Computed values

compound, system, theory, remark, oxygen 1s core-level binding energy minus its mean value in the film without defects [eV]
amorphous InGaZnO4 (cooled at 3 K/ps), "O atom (of a hydroxyl; neighbours Ga at 1.88 Å (which has 4 O), In at 2.18 Å (6 O); H at 0.997 Å; 1.0 Å from the defect) at interstitial H (charge +1; as a hydroxyl; nearest metals Ga at 2.3 Å, In at 2.5 Å, In at 2.8 Å, In at 3.1 Å and Zn at 3.2 Å)", HSE06 ΔSCF on r²SCAN geometries, "a learned potential made the glass; without the cell's charged background, about 0.2 eV higher per unit of positive charge", 1.26